First-principles data

At the HSE06 level, Ca2AsP3N8 (P1) (remark: doubtful: it includes the strain energy of another functional's geometry) shows an energy of mixing from CaP2N4 and CaAs2N4 in the Cc structure of 8.777 meV/atom.